Calculated properties

| formula | symmetry | system | method | remark | result |
|---|---|---|---|---|---|
| β-Ga2O3 (C2/m) with Ta on 8.33% of the Ga sites (3.2×10²¹ cm⁻³) | - | periodic array of neutral dopants, site beside 6 O, at the undoped r2SCAN lattice, site symmetry m, no spin-orbit coupling | HSE06 on r2SCAN geometries | not checked against measurements; dopant states pin the Fermi level, so the carrier count is an estimate | mean energy of the minority-spin Ta d level in the conduction band above the valence band edge 7.08 eV; onset of the minority-spin Ta d-derived conduction-band states above the VBM 6.56 eV; top of the minority-spin Ta d level in the conduction band above the valence band edge 7.46 eV; minority-spin Ta d-level occupancy in the CB 0.0 %; percentage of the minority-spin Ta d level in the conduction band residing on the Ta atom 64 % |
| CH3CH2I* dissociation to C2H5* and I* on the Mo(110) surface with 2.3 preadsorbed EtCp ligands per nm² | - | in-plane cell area 1.75 nm² | harmonic transition-state theory on RPBE//rev-vdW-DF2 | the barrier may be too high, as the path starts above the reactants' lowest state; the barrier may be too low, as DFT didn't follow the whole path; the reactant is unbound in this method, so this means little | log10 kf(200 °C) in s⁻¹ 7.6; log10 kf(300 °C) in s⁻¹ 8.6; log10 kf(400 °C) in s⁻¹ 9.3 |
| monoclinic ZrO2 | P21/c | F on O's site next to a vacancy of O, in the lowest form on its migration path | DD-r2SCAN | a rival form or path lies close; not checked against measurements | relaxation volume at charge +1, Fermi level at the top of the valence band -1.8 Å3; charge-state +1 relaxation volume, Fermi level pinned to the conduction band edge -1.5 Å3 |
| freestanding (111)-oriented monoclinic ZrO2 (P21/c) thin film with a thickness of 6 cation layers | - | no adsorbates, 1 Si_Zr per 49 Å² supercell, dopants in the second cation plane | PBEsol on r2SCAN+rVV10 geometries | the same calculation in r2SCAN+rVV10 missed its lab check | segregation energy relative to the film center (negative = favorable) -0.545 eV per Si |
| the reaction HCOOH* → COOH* + H* on Ru(0001) precovered with 1.3 hfac per nm² | - | 1.59 nm² cell, hfac: hexafluoroacetylacetonate | rev-vdW-DF2 | this method missed its lab check on clean surfaces' barriers | activation energy of the reverse reaction from the separately adsorbed products 0.92 eV |
| regular Si-Si bond with 2 added Cl atoms near the SiO2/Si(001) interface, model 2 | - | 1.9 angstroms inside the silicon from interface 1 | DFT-HSE06 | one site in one model; one charge is only metastable; the defect moves or rebonds away from this site; its rebonding leaves an atom further out short of a bond; this method missed its lab check | thermodynamic transition level ε(+2/+1) relative to the Si valence band maximum -0.29 eV |
| HCOOH* dissociation to COOH* and H* on the Ir(111) surface with 1.9 preadsorbed EtCp ligands per nm² | - | in-plane cell area 1.61 nm² | RPBE//rev-vdW-DF2 | - | transition-state energy relative to the adsorbed reactant 1.06 eV; activation energy of the reverse reaction from the separately adsorbed products 1.80 eV |
| Al7BN8 | Cm, #8 | vanadium at the B position, chemically ordered alloy | r2SCAN with HSE06 band edges | such peaks were too low in GaN; this method missed its lab check on levels | photoluminescence peak energy for radiative recombination of a conduction-band electron with the defect in charge state +1 2.10 eV |
| perovskite SrHfO3 with 1 Zn_Hf and 2 Nb_Hf substitutions in 8 formula units | - | stress-free P-1 structure, most stable ordering found, pseudocubic frame with a ≤ b ≤ c | DFT (LDA) | not checked against measurements | unit-cell dimension a 3.995 Å; lattice constant b 4.007 Å; length of lattice vector c 4.016 Å; volume per f.u. 64.29 Å3; mean interoctahedral B–X–B bond angle 157.3 °; maximum lattice angle deviation from 90° 0.3 ° |
| reaction Hf(N(CH3)2)3(Cp)* + H* → Hf(N(CH3)2)2(Cp)* + HN(CH3)2* on Hf/N-terminated HfN(100) | - | - | r2SCAN+rVV10//rev-vdW-DF2 | the same calculation in rev-vdW-DF2 missed its lab check; a lower path, on which other bonds change too, may exist; only an estimate, as no saddle converged | barrier height from the separately adsorbed reactants 3.09 eV |
| gas-phase ion-pair formation e⁻ + GeH(NMe2) → GeH⁻ + NMe2⁺ (rearranged) + e⁻ | - | - | PBE0-D3(BJ)//ωB97X-D3(BJ) | not checked against measurements | 0 K thermochemical limit for the reaction 7.89 eV |
| interstitial O near the interface of SiO2 on GaN(1-100) | - | 5.4 Å into the GaN from interface 1, bonded to 4 Ga at charge +2, bonded to 1 Ga + 1 N at charge 0, Fermi level at the VBM of GaN, against O2 molecules | DFT-r2SCAN | one site in one model; not checked against measurements | defect formation energy in charge state 0 1.43 eV |
| O diffusion along the Σ = 5 symmetrical [001] tilt boundary on the (310) plane in body-centred cubic Ta | - | - | DFT-r2SCAN | this method missed its lab check | O interstitial migration barrier along [001] 1.26 eV; O interstitial migration barrier along [1-30] 1.26 eV |
| amorphous In-Ga-Zn-O (In:Ga:Zn = 3:2:1) | - | Ga atom (with a share of the trapped electrons; neighbours O at 1.84, 1.91 and 1.96 Å; nearest metal Ga at 2.54 Å; 3.81 Å from the defect) at an O vacancy holding one H (charge -1; as H on metal; the missing O was bonded to 2 In and 2 Ga; nearest metals Ga at 1.7 Å, Ga at 1.9 Å, In at 2.9 Å, In at 3.4 Å and In at 3.4 Å) | LAK ΔSCF on r2SCAN geometries | not checked against measurements; a learned potential made the glass; it may ionize in a larger cell; metals trap two of the electrons, and in HSE06 such forms are almost never as stable as charge +1; includes a lasting rearrangement of the glass; without the cell's charged background, about 0.2 eV higher per unit of positive charge | Ga 2p core-level binding energy shift relative to the Ga average in the defect-free film -0.51 eV |
| the reaction SiCl4* → SiCl3* + Cl* on Si-terminated Mo3Si(110) precovered with 11.8 N per nm² | - | 1.35 nm² cell | r2SCAN+rVV10//rev-vdW-DF2 | the same calculation in rev-vdW-DF2 missed its lab check on clean surfaces' barriers; the surface itself rearranges; the layer rearranges into a lower form than its reference; the layer has a lower arrangement that the search missed; counts from the reactant's rearranged layer; may include a further rebuilding of the surface | transition-state energy relative to the adsorbed reactant 0.40 eV |
| baddeleyite-type hafnium oxide | - | Sc at the Hf position neighboring Si at the Hf position, charge -2, spin 1/2, about C1 symmetry, nucleus: Sc with 7 O at 2.05 to 2.31 Å, part of the defect, 2.88 Å from the atom with the most spin | DD-PBE0 on HSE06 geometries | not checked against measurements | eQV_zz/h at the ⁴⁵Sc nucleus -10.6 MHz |
| reaction of HF with Si(GeH3)(OH)2–GeH3 (model compound for SiGe) that cleaves the Si–Ge linkage in aqueous solution | - | 1 M etchant, no further explicit water, direct path not via an adduct | LC-ωPBE-D3(BJ)/SMD//B3LYP-D4 | this method missed its lab check; ωB97M-V's barriers for Ge and SiGe are far above those from measured etch rates | overall free-energy barrier ΔG‡ (25 °C, largest climb from the reactants or any earlier minimum) 159.5 kJ/mol; log₁₀(k_TST/s⁻¹) per bond (25 °C, [etchant] = 1 M) -15.2 |
| aqueous oxidation of the Si-P bond of SiH2(OH)-PH2 (a cluster model of phosphorus-doped silicon) by H2O2 with HF | - | 3 further explicit waters, etchant at 1 mol/L, its parts already together, a second alternative to the lowest path found, multistep oxidation | ωB97M-V/SMD//B3LYP-D4 | this method missed its lab check | overall free-energy barrier ΔG‡ (25 °C, largest climb from the reactants or any earlier minimum) 112.2 kJ/mol |
| gaseous ZrCl(NMe2)2 | - | name: chlorobis(dimethylamido)zirconium | binary-encounter-Bethe (BEB) theory on G0W0 levels//ωB97X-D3(BJ) | not checked against measurements | total cross section for ionization by electron impact at 50 eV 25.3 Å²; total cross section for ionization by electron impact at 70 eV 26.4 Å²; total cross section for ionization by electron impact at 100 eV 25.4 Å²; total cross section for ionization by electron impact at 200 eV 19.8 Å²; total cross section for ionization by electron impact at 500 eV 11.5 Å²; total cross section for ionization by electron impact at 1000 eV 6.94 Å² |
| Ga-Zn-O in the amorphous phase (Ga:Zn at. ratio 5:1) | - | O atom (bonded to 3 Ga; to 4 Ga without the defect; 3.52 Å from the defect) at an O vacancy holding two H (charge +2; as one H on metal and a hydroxyl; the missing O was bonded to 3 Ga; nearest metals Ga at 1.6 Å, Ga at 2.6 Å, Ga at 3.0 Å, Ga at 3.3 Å and Ga at 3.3 Å) | HSE06 on r2SCAN geometries | such values missed their lab check; a learned potential made the glass | ¹⁷O quadrupolar coupling constant C_Q 4.54 MHz |
| fluorinated bixbyite In2O3(111) surface with 3.4 bridging F/nm² | - | etch step *InF2 + *O + HF(g) + H2O(g) → *InF2-F + *O-H + H2O(g) (HF splitting its H-F bond over InF2 and O, with H2O as the proton's relay), simulation cell of 1.78 nm² | r2SCAN+rVV10 | - | Δμ per cell along the outward normal (final minus initial surface, any gaseous product removed) -0.20 e Å |
| Si(110), with one H on each top Si atom | - | ordered monolayer of the alkene C14H28 (Si-H* + R-CH=CH2 → Si-CH2CH2R*, R = dodecyl), 3.19 molecules per nm², 2 per cell | r2SCAN+rVV10 on rev-vdW-DF2 geometries | this kind of calculation missed its lab check; such changes were mostly too negative | change in work function after coating, taken as the vacuum-level step with band bending neglected -0.54 eV |
| amorphous In-Ga-Zn-O (In:Ga:Zn = 2:3:1) | - | O atom (bonded to 1 In and 2 Ga; to 3 Ga without the defect; 3.59 Å from the defect) at interstitial H (charge -1; as H on metal; nearest metals Ga at 1.5 Å, Ga at 2.4 Å, Ga at 2.8 Å, Ga at 3.1 Å and Ga at 3.3 Å) | DFT-r2SCAN | not checked against measurements; a learned potential made the glass; usually not the lowest form at this charge; includes a lasting rearrangement of the glass; without the cell's charged background, about 0.2 eV higher per unit of positive charge; with the core hole its sign may differ | ΔEB(O 1s, initial state) with respect to the pristine-film O average -0.33 eV; initial-state chemical shift of the O 1s XPS binding energy from the same atom's defect-free value 0.05 eV |
| rhombohedral lanthanum aluminate | - | Hf at the Al position neighboring N at the O position, charge 0, C1 symmetry, local vibrational mode: the only one found about its light atoms, an asymmetric Al-N-Hf stretch | DFT-r2SCAN | its lab check passed, but had no case like this; the structure changed as it relaxed | harmonic wavenumber shift Δν for ¹⁵N-for-¹⁴N substitution at the defect's nitrogen atom -24.3 cm⁻¹ |